r2SCAN+rVV10 run on BiInSr2As [P2_1/m] finished: magnitude of e²qQ/h at the Bi site = 825 MHz, highest nuclear quadrupole resonance frequency of bismuth = 133 MHz, As-site V_zz = 13.3 ×10²¹ V/m², As quadrupolar asymmetry parameter η_Q = 0.16, magnitude of e²qQ/h at the As site = 100 MHz, highest nuclear quadrupole resonance frequency of arsenic = 50.3 MHz
r²SCAN run on AuPd6Ba2Sb [C2/m] finished: magnitude of e²qQ/h at the Sb site = 198 MHz, highest nuclear quadrupole resonance frequency of antimony = 56.5 MHz
r²SCAN run on LaMn2C3 [Cmcm] finished: magnitude of e²qQ/h at the Mn site = 66.8 MHz, highest nuclear quadrupole resonance frequency of manganese = 20.0 MHz
r2SCAN+U run on MoLaBa2O6 [C2/m] finished: magnitude of e²qQ/h at the La site = 34.7 MHz, highest nuclear quadrupole resonance frequency of lanthanum = 6.93 MHz, Mo-site V_zz = 5.77 ×10²¹ V/m², Mo quadrupolar asymmetry parameter η_Q = 0.14, magnitude of e²qQ/h at the Mo site = 3.07 MHz, highest nuclear quadrupole resonance frequency of molybdenum = 0.917 MHz
r²SCAN run on In3PtLa3Ge2 [P-62m] finished: magnitude of e²qQ/h at the In site = 203 MHz, highest nuclear quadrupole resonance frequency of indium = 33.8 MHz, Ge-site V_zz = -14.3 ×10²¹ V/m², Ge quadrupolar asymmetry parameter η_Q = 0.00, magnitude of e²qQ/h at the Ge site = 67.6 MHz, highest nuclear quadrupole resonance frequency of germanium = 11.3 MHz
r²SCAN run on Sr2Cu2Al [C2/c] finished: magnitude of e²qQ/h at the Cu site = 24.8 MHz, highest nuclear quadrupole resonance frequency of copper = 12.5 MHz, Al-site V_zz = -1.16 ×10²¹ V/m², Al quadrupolar asymmetry parameter η_Q = 0.44, magnitude of e²qQ/h at the Al site = 4.10 MHz, highest nuclear quadrupole resonance frequency of aluminum = 1.19 MHz
r²SCAN run on InZrSc2O [P4/mmm] finished: magnitude of e²qQ/h at the Zr site = 4.93 MHz, highest nuclear quadrupole resonance frequency of zirconium = 1.48 MHz, In-site V_zz = 3.63 ×10²¹ V/m², In quadrupolar asymmetry parameter η_Q = 0.00, magnitude of e²qQ/h at the In site = 67.8 MHz, highest nuclear quadrupole resonance frequency of indium = 11.3 MHz
r2SCAN+U run on Ni2GaO5B ludwigite finished: magnitude of e²qQ/h at the B site = 2.64 MHz, highest nuclear quadrupole resonance frequency of boron = 1.32 MHz